Calculated properties

Crystal & Space group & Case & Method & Remark & Isotropic ¹⁹³Ir hyperfine coupling a [MHz] \\
\hline
InGaZnO4 (indium gallium zinc oxide) & No. 10 & Ir-for-Ga substitution, Ga and Zn ordered in rows, charge +3, spin 1/2, about Cs symmetry, nucleus: Ir with 5 O at 1.79 to 2.04 Å, part of the defect and with the most spin & DFT-HSE06 & transition-metal guests' couplings missed their lab check; much of the isotropic part may be the PAW potential's error; the PAW potential made test molecules' isotropic parts too large; the orbital term is left out, and may be large; the isotropic part lacks core polarization; in a test radical the isotropic part was over 25% off the all-electron value & -70.1 \\
elemental silicon-I & - & interstitial Ir, charge 0, spin 1/2, about Cs symmetry, nucleus: Ir with 6 Si at 2.33 to 2.44 Å, part of the defect, 2.33 Å from the atom with the most spin & DD-PBE0 on HSE06 geometries & transition-metal guests' couplings missed their lab check; much of the isotropic part may be the PAW potential's error; the PAW potential made test molecules' isotropic parts too large; the orbital term is left out, and may be large; the isotropic part lacks core polarization & -29.6 \\